Simulation summary

Crystal	Symmetry	Method	Bare plasma frequency ω_pl [eV]	Root-mean-square Fermi velocity [×10⁵ m/s]	ρλ [×10⁻¹⁶ Ω m²]	Minimum plasma frequency [eV]	Maximum plasma frequency [eV]	Figure of merit ρλ along the optimal transport axis [×10⁻¹⁶ Ω m²]
Zr₅O₂N	C2/c, No. 15	r2SCAN meta-GGA	1.90	2.22	32.3	1.43	2.34	22.2